| crystal | system | functional | remark | result |
|---|---|---|---|---|
| amorphous mixed oxide of indium, gallium and zinc in the atomic proportions 1:2:1 | In atom (bonded to 5 O; to 6 O without the defect; 2.55 Å from the defect) at an O vacancy holding one H (charge -1; as H on metal; the missing O was bonded to 3 In and 1 Ga; nearest metals Ga at 2.3 Å, In at 2.3 Å, In at 2.4 Å, In at 2.5 Å and Zn at 3.1 Å) | DFT (r2SCAN) | not checked against measurements; a learned potential made the glass; it may ionize in a larger cell; metals trap two of the electrons, and in HSE06 such forms are almost never as stable as charge +1; includes a lasting rearrangement of the glass; without the cell's charged background, about 0.2 eV higher per unit of positive charge; with the core hole its sign may differ | initial-state contribution to the In 1s binding energy shift from the average over In atoms in the defect-free film 0.00 eV; initial-state In 1s core-level shift (CLS) from the same atom's binding energy in the pristine structure 0.04 eV |
| C on O's site with added F near the interface of amorphous HfO2 on amorphous In2O3 | 6.4 Å into the amorphous In2O3 from interface 1 | HISS | one site in one model; includes a wider rearrangement of the stack; an unsure charge correction; not checked against measurements | reaction energy for defect passivation using F2 molecules as source or sink of atoms, Fermi level at the middle of the amorphous In2O3 band gap (exothermic negative) 0.49 eV; reaction energy of passivation by HF with release of 1/2 H2, Fermi level at midgap of amorphous In2O3 (negative = exothermic) 3.53 eV |
| single Cu adatom on Co-substituted W(110) (Co in 1/4 of the top layer) | - | r²SCAN+rVV10 | this method missed its lab check on metal adatoms; the added element's arrangement is assumed | atomic adsorption energy with respect to the isolated atom (negative means binding) -4.053 eV |
| an O vacancy with added H near the interface of amorphous HfO2 on amorphous InGa3Zn2O8 | 0.7 Å into the amorphous InGa3Zn2O8 from interface 2 | TASK | one site in one model; shallow levels aren't counted; the passivant doesn't stay bonded at the defect; a nearby site is lower; a lower state of another sort isn't counted; includes a wider rearrangement of the stack; its depth differs with its charge | stable defect charge at EF − EV = 0, with EV that of a-InGa3Zn2O8 3 e; thermodynamically stable charge state for EF at the a-InGa3Zn2O8 CBM 1 e |
| α-cristobalite SiO2(101) terminated by 4.9 non-geminal single silanol groups per nm² | reaction O-Hf(NEtMe)3* + H2 → O-HfH(NEtMe)2* + HNEtMe (co-reactant's ligand exchange; following O-H* + Hf(NEtMe)4 → O-Hf(NEtMe)3* + HNEtMe; the grafted Hf is bonded to one O and one OH of the surface), in-plane supercell area 1.63 nm² | r²SCAN+rVV10 | not checked against measurements | adsorption energy of the reactant before it reacts (negative values mean binding) -0.08 eV; reaction energy from separated reactants to separated products 1.11 eV; overall reaction energy at the best site found, separated reactants to separated products 0.96 eV; energy of the adsorbed products relative to the separated reactants, before desorption 0.45 eV; E_des (product) 0.66 eV |
| gas-phase reaction TaEtCl4 → TaEtCl3 + Cl | - | CCSD(T)//PBE0-D3(BJ) | - | bond dissociation enthalpy at 298 K 372.6 kJ/mol |
| gas-phase ion-pair formation e⁻ + ScCl2(OMe) → ScCl2⁻ + OCH3⁺ (rearranged) + e⁻ | - | r²SCAN-D4//ωB97X-D3(BJ) | not checked against measurements | thermochemical reaction threshold ΔE(0 K) 10.99 eV |
| alpha-gallium nitride | point defect Ga_N, charge +1, spin 3/2, about C3v symmetry, nucleus: N with 4 Ga at 1.92 to 1.96 Å, 3.26 Å from the atom with the most spin, mean of 9 alike | DD-PBE0 on HSE06 geometries | - | isotropic ¹⁴N hfcc 5.18 MHz; ¹⁴N anisotropic hyperfine constant b (A∥ = a + 2b) 1.30 MHz; ¹⁴N nuclear quadrupole coupling constant 0.46 MHz; Voronoi atomic spin population ρ 0.074 electrons |
| 3C-SiC (F-43m) containing 1.8×10²¹ cm⁻³ of substitutional Sn_C (3.7% of the C sublattice) | periodic dopants in charge state q = 0, undoped lattice parameters from r2SCAN, w/o SOC | LAK on r²SCAN geometries | not checked against measurements | M_rms·V_cell for dopant scattering of electrons (q = 0.96 Å⁻¹, states 0.89 eV from Ec) 120 eV Å³ |
| gas-phase dissociation MoO(NMe2)2 → Mo(NMe2)2 + O | - | PBE0-D3(BJ)//ωB97X-D3(BJ) | not checked against measurements | bond dissociation energy D_0 6.42 eV |
| zincite (zinc oxide) | point defect Pd_Zn, total spin moment of 2 μB in the +2 charge state and 3 μB in the +1 charge state | DD-r²SCAN | - | generalized coordinate change ΔQ, charge states +2/+1 7.14 amu^½ Å; maximum displacement of any atom between the q = +2 and q = +1 geometries 0.89 angstrom |
| Ge_2O≡Ge dangling bond near the Ge(001)/Al2O3 interface | 0.8 Å deep in Ge, interface 1, top Al2O3/Ge(001) interface | TASK | one site in one model; the same calculation in HSE06 failed its lab check on Si and SiC | defect effective U parameter centered on charge state 0 0.53 eV |
| cyclo[CH(SiCl3)CHCHCHCH]* → C5H5* + SiCl3* on the Si-terminated PtSi(011) surface (b < a < c) | - | r²SCAN+rVV10//rev-vdW-DF2 | the same calculation in rev-vdW-DF2 missed its lab check; only an estimate, as no saddle converged | barrier height from the adsorbed reactant to the transition state 2.35 eV; apparent activation barrier, referenced to the gas-phase reactant -0.17 eV |
| amorphous InGaZnO4 of low density (5.24 g/cm³) | In atom (bonded to 5 O; 3.07 Å from the defect) at interstitial H (charge -1; as a hydroxyl; nearest metals Ga at 2.4 Å, Zn at 2.5 Å, Ga at 2.6 Å, Zn at 2.6 Å and Zn at 3.0 Å) | LAK on r²SCAN geometries | such values missed their lab check, which had only other elements; a learned potential made the glass; metals trap two of the electrons, and in HSE06 such forms are almost never as stable as charge +1; includes a lasting rearrangement of the glass | ¹¹⁵In quadrupolar coupling constant C_Q -215 MHz |
| amorphous In-Ga-Zn oxide (In:Ga:Zn = 3:2:1) | In atom (bonded to 5 O; to 6 O without the defect; 2.25 Å from the defect) at an O vacancy (charge 0; the missing O was bonded to 2 In and 1 Ga; nearest metals In at 1.8 Å, In at 2.3 Å, Ga at 2.6 Å, Ga at 3.0 Å and Ga at 3.3 Å) | HSE06 on r²SCAN geometries | such values missed their lab check, which had only other elements; a learned potential made the glass; it may ionize in a larger cell | ¹¹⁵In quadrupolar coupling constant C_Q -204 MHz |
| hydroxylated monoclinic HfO2(001) with 7.6×10¹⁴ bridging OH/cm², after adsorbing 5.7×10¹⁴ HF/cm² | 1.05 nm² slab cell | r²SCAN+rVV10 | a rebuilt layer, which a real surface needn't reach; from a provisional projection | F-Hf ICOHP (avg.), added F attached to 1 Hf -5.04 eV; avg. F-Hf bond order from ICOBI, added F on 1 Hf 0.54 |